an unsupported 5-cation-layer HfO2 (101) slab cleaved from the tetragonal P42/nmc phase (3 adsorbed H2O per face per 45 Å² surface unit cell, indices based on a 3.6 × 3.6 × 5.2 Å unit cell) was studied in r²SCAN on r²SCAN+rVV10 geometries (remark: not checked against measurements; it may have no barrier to the lower form; sensitive to the arrangement of H; only metastable), where its absolute electrostatic potential energy difference between the vacuum regions on either side of the slab equals 0.00 eV.
a free-standing (001) film of 6 cation layers cut from tetragonal (P42/nmc) ZrO2 (indexed on a 3.6 × 3.6 × 5.2 Å cell, with 1 H2O taken up on each face per 26 Å² cell) was studied in LDA on r²SCAN+rVV10 geometries (remark: not checked against measurements; the film left that phase as it relaxed, and what it became depends on the search; sensitive to the arrangement of H), where its absolute electrostatic potential energy difference between the vacuum regions on either side of the slab equals 0.00 eV.